Calculations on the scandium gallium oxide ScGaO3 (R3c) with PBE yield a mean atomic volume of 11.0 A^3/atom.
With r²SCAN+D3(BJ), we obtain for a sheet of WMoS3Se (Cm) (1 layer) (remark: doubtful) an electron affinity (EA) of 4.24 eV.
Calculations on potassium(001) surface (Im-3m) (thickness t = 13.0 Å) with LDA (remark: doubtful: it includes the strain energy of another functional's geometry) yield an E_surf of 0.13 J/m2. Experiment gives K (Im-3m) a mean surface energy of 0.12 J/m².
Calculations on the (11-20) surface of cadmium mercury sulfide CdHgS2 (P3m1) (thickness t = 8.3 Å) with HSE06@PBE yield a calculated band-gap energy of 2.24 eV.